Zr₃Ru₂Rh (P4/mmm) by r²SCAN -> ε″ (interband, 3 eV) 16, ε″ (interband, 5 eV) 13